DFT results

formula, symmetry, case, functional, "distance from the In atom to its nearest neighbour, As (charge 0) [Å]", displacement of the In atom from the lattice site (charge 0) [Å]
CuAu-ordered GaAlAs2, P-4m2, "In on Al's site, an ordered alloy", HSE06, 2.58, 0.01
zinc-blende GaAs, F-43m, In on Ga's site, HSE06, 2.57, 0.03